First-principles data

[GGA-PBEsol] BaBi (C2/m, no. 12): mass per unit volume = 7.130 g/cc, average nearest-neighbor distance ⟨dNN⟩ = 3.282 Å, lattice constant a = 12.76 Å, length of lattice vector b = 4.830 Å, c-axis lattice parameter = 5.328 Å, lattice parameter β (conventional cell) = 100.8 °
[r2SCAN meta-GGA] Sc3PtGa2Al3 (P-62m, no. 189): mass per unit volume = 5.761 g/cc, average nearest-neighbor distance ⟨dNN⟩ = 2.668 Å, lattice constant a = 6.674 Å, c-axis lattice parameter = 4.113 Å, ⟨dNN⟩ (Pt site, 9-fold coordination) = 2.677 Å
[HSE06 hybrid DFT] CsKCdO2 (C2/m, no. 12): mass per unit volume = 4.723 g/cc, average nearest-neighbor distance ⟨dNN⟩ = 2.416 Å, lattice constant a = 14.66 Å, length of lattice vector b = 3.880 Å, c-axis lattice parameter = 10.05 Å, lattice parameter β (conventional cell) = 128.9 °
[r2SCAN meta-GGA] LaCu (P63/mmc, no. 194): mass per unit volume = 6.653 g/cc, average nearest-neighbor distance ⟨dNN⟩ = 2.728 Å, lattice constant a = 4.986 Å, c-axis lattice parameter = 4.694 Å, ⟨dNN⟩ (Cu site, 8-fold coordination) = 2.918 Å
[r2SCAN meta-GGA] ZnPdCuSn (I-4m2, no. 119): mass per unit volume = 9.540 g/cc, average nearest-neighbor distance ⟨dNN⟩ = 2.752 Å, lattice constant a = 3.892 Å, c-axis lattice parameter = 8.138 Å, ⟨dNN⟩ (Zn site, 12-fold coordination) = 2.794 Å
[r2SCAN meta-GGA] MnPbO3 (R-3, no. 148): mass per unit volume = 6.526 g/cc, average nearest-neighbor distance ⟨dNN⟩ = 1.953 Å, lattice constant a = 4.996 Å, ⟨dNN⟩ (Pb site, 6-fold coordination) = 2.777 Å
[r2SCAN meta-GGA] TaTiWMo (F-43m, no. 216): mass per unit volume = 12.93 g/cc, average nearest-neighbor distance ⟨dNN⟩ = 2.769 Å, lattice constant a = 6.394 Å, ⟨dNN⟩ (Ti site, 8-fold coordination) = 2.769 Å
[r2SCAN meta-GGA] BeZn4Te5 (I-4m2, no. 119): mass per unit volume = 5.517 g/cc, average nearest-neighbor distance ⟨dNN⟩ = 2.596 Å, lattice constant a = 4.254 Å, c-axis lattice parameter = 30.22 Å, ⟨dNN⟩ (Te site, 4-fold coordination) = 2.610 Å
[r2SCAN meta-GGA] A15 V3Si (Pm-3n), -3% uniaxial strain along [110]: mass per unit volume = 5.914 g/cc, average nearest-neighbor distance ⟨dNN⟩ = 2.368 Å, distance from silicon to the closest atom in its first coordination shell = 2.586 Å, maximum distance from Si to its first-shell neighbors = 2.628 Å, average transverse strain = 1.147 %; vs measured: unstrained V3Si (A15, Pm-3n): density = 5.7 g/cm³
[r2SCAN meta-GGA] RuIr3Ga4 (Im-3m, no. 229): mass per unit volume = 14.46 g/cc, average nearest-neighbor distance ⟨dNN⟩ = 2.613 Å, lattice constant a = 6.034 Å, average distance between Ir and its 8 nearest neighbours = 2.613 Å, average distance between Ru and its 8 nearest neighbours = 2.613 Å
[HSE06 hybrid DFT] ordered MgTe0.75S0.25 (Cm, no. 8): mass per unit volume = 3.472 g/cc, average nearest-neighbor distance ⟨dNN⟩ = 2.629 Å, lattice constant a = 16.30 Å, length of lattice vector b = 4.440 Å, c-axis lattice parameter = 7.670 Å, lattice parameter β (conventional cell) = 118.1 °
[r2SCAN meta-GGA] NaCu2 (Fd-3m, no. 227): mass per unit volume = 5.474 g/cc, average nearest-neighbor distance ⟨dNN⟩ = 2.670 Å, lattice constant a = 7.142 Å, ⟨dNN⟩ (Cu site, 6-fold coordination) = 2.525 Å
[r2SCAN meta-GGA] CaZn2WAs4 (I-42m): mass per unit volume = 5.355 g/cc, average nearest-neighbor distance ⟨dNN⟩ = 2.472 Å, lattice constant a = 6.122 Å, c-axis lattice parameter = 10.83 Å, ⟨dNN⟩ (Ca site, 4-fold coordination) = 2.869 Å
[r2SCAN meta-GGA] Ti2N (P-31m, no. 162): mass per unit volume = 4.989 g/cc, average nearest-neighbor distance ⟨dNN⟩ = 2.085 Å, lattice constant a = 5.160 Å, c-axis lattice parameter = 4.752 Å, ⟨dNN⟩ (Ti site, 3-fold coordination) = 2.088 Å; vs measured: Ti2N (P42/mnm): density = 4.91 g/cm³ (X-ray density)
[r2SCAN meta-GGA] TiPd2Cu (I4/mmm, no. 139): mass per unit volume = 9.570 g/cc, average nearest-neighbor distance ⟨dNN⟩ = 2.689 Å, lattice constant a = 3.895 Å, c-axis lattice parameter = 7.418 Å, ⟨dNN⟩ (Ti site, 12-fold coordination) = 2.711 Å
[r2SCAN meta-GGA] Sn3InN (Pm-3m, no. 221): mass per unit volume = 7.239 g/cc, average nearest-neighbor distance ⟨dNN⟩ = 2.604 Å, lattice constant a = 4.809 Å, ⟨dNN⟩ (Sn site, 2-fold coordination) = 2.405 Å
[r2SCAN meta-GGA] LaTaAs2 (R-3m, no. 166): mass per unit volume = 8.658 g/cc, average nearest-neighbor distance ⟨dNN⟩ = 2.753 Å, lattice constant a = 3.970 Å, c-axis lattice parameter = 19.80 Å, ⟨dNN⟩ (Ta site, 6-fold coordination) = 2.672 Å
[rVV10] Pb3Zn3Te5Se (Cm, no. 8): mass per unit volume = 6.165 g/cc, average nearest-neighbor distance ⟨dNN⟩ = 2.755 Å, lattice constant a = 7.502 Å, length of lattice vector b = 12.99 Å, c-axis lattice parameter = 8.839 Å, lattice parameter β (conventional cell) = 106.3 °
[rVV10] Hf2SnS3Te3 (P3m1, no. 156): mass per unit volume = 6.445 g/cc, average nearest-neighbor distance ⟨dNN⟩ = 2.758 Å, lattice constant a = 3.844 Å, c-axis lattice parameter = 19.23 Å, ⟨dNN⟩ (Sn site, 3-fold coordination) = 2.666 Å
[r2SCAN meta-GGA] Al6WO12 (R-3): mass per unit volume = 5.194 g/cc, average nearest-neighbor distance ⟨dNN⟩ = 1.865 Å, lattice constant a = 8.604 Å, c-axis lattice parameter = 8.044 Å, ⟨dNN⟩ (Al site, 6-fold coordination) = 1.936 Å
[r2SCAN meta-GGA] In2Ag2SnSb (P4mm): mass per unit volume = 7.850 g/cc, average nearest-neighbor distance ⟨dNN⟩ = 3.007 Å, lattice constant a = 4.452 Å, c-axis lattice parameter = 7.318 Å, ⟨dNN⟩ (In site, 9-fold coordination) = 3.159 Å
[r2SCAN meta-GGA] TiGa (P4/mmm, no. 123): mass per unit volume = 5.749 g/cc, average nearest-neighbor distance ⟨dNN⟩ = 2.817 Å, lattice constant a = 2.829 Å, ⟨dNN⟩ (Ga site, 12-fold coordination) = 2.921 Å
[r2SCAN meta-GGA] ScPt2Ag (I4/mmm): mass per unit volume = 13.69 g/cc, average nearest-neighbor distance ⟨dNN⟩ = 2.831 Å, lattice constant a = 4.116 Å, c-axis lattice parameter = 7.777 Å, ⟨dNN⟩ (Ag site, 12-fold coordination) = 2.858 Å
[r2SCAN meta-GGA] Ti6Al2O (Fm-3m): mass per unit volume = 4.380 g/cc, average nearest-neighbor distance ⟨dNN⟩ = 2.286 Å, lattice constant a = 8.151 Å, ⟨dNN⟩ (Al site, 12-fold coordination) = 2.883 Å
[r2SCAN meta-GGA] NiCu2Zn3 (P4/mmm, no. 123): mass per unit volume = 8.689 g/cc, average nearest-neighbor distance ⟨dNN⟩ = 2.525 Å, lattice constant a = 2.686 Å, c-axis lattice parameter = 10.12 Å, ⟨dNN⟩ (Cu site, 13-fold coordination) = 2.663 Å
[HSE06 hybrid DFT] CuGaTeS (Cc, no. 9): mass per unit volume = 5.299 g/cc, average nearest-neighbor distance ⟨dNN⟩ = 2.394 Å, lattice constant a = 8.081 Å, length of lattice vector b = 8.085 Å, c-axis lattice parameter = 6.854 Å, lattice parameter β (conventional cell) = 124.9 °
[r2SCAN meta-GGA] Na2AgScCl6 (R-3, no. 148): mass per unit volume = 2.796 g/cc, average nearest-neighbor distance ⟨dNN⟩ = 2.572 Å, lattice constant a = 6.887 Å, c-axis lattice parameter = 17.85 Å, average distance between Na and its 6 nearest neighbours = 2.836 Å, average distance between Ag and its 6 nearest neighbours = 2.754 Å
[r2SCAN meta-GGA] AgAlSe2 (P-4m2, no. 115): mass per unit volume = 4.943 g/cc, average nearest-neighbor distance ⟨dNN⟩ = 2.473 Å, lattice constant a = 3.940 Å, c-axis lattice parameter = 6.336 Å, ⟨dNN⟩ (Al site, 4-fold coordination) = 2.414 Å; vs measured: AgAlSe2 (chalcopyrite, I-42d): density = 5.07 g/cm³ (X-ray)
[GGA-PBEsol] ordered HgSe0.75Te0.25 (Cm, no. 8): mass per unit volume = 8.013 g/cc, average nearest-neighbor distance ⟨dNN⟩ = 2.672 Å, lattice constant a = 16.29 Å, length of lattice vector b = 4.406 Å, c-axis lattice parameter = 7.615 Å, lattice parameter β (conventional cell) = 117.8 °
[r2SCAN meta-GGA] LaIn2AuO6 (P-1, no. 2): mass per unit volume = 7.941 g/cc, average nearest-neighbor distance ⟨dNN⟩ = 2.084 Å, lattice constant a = 3.889 Å, length of lattice vector b = 5.698 Å, c-axis lattice parameter = 6.673 Å, ⟨dNN⟩ (La site, 6-fold coordination) = 2.484 Å
[r2SCAN meta-GGA] MnAu (P4/mmm): mass per unit volume = 12.71 g/cc, average nearest-neighbor distance ⟨dNN⟩ = 2.776 Å, lattice constant a = 3.202 Å, c-axis lattice parameter = 3.211 Å, ⟨dNN⟩ (Au site, 12-fold coordination) = 2.918 Å; vs measured: a = 3.287, c = 3.126 Å (tetragonal)
[r2SCAN meta-GGA] KLaIn2I6 (R3): mass per unit volume = 3.975 g/cc, average nearest-neighbor distance ⟨dNN⟩ = 3.269 Å, lattice constant a = 8.715 Å, c-axis lattice parameter = 22.27 Å, ⟨dNN⟩ (In site, 6-fold coordination) = 3.498 Å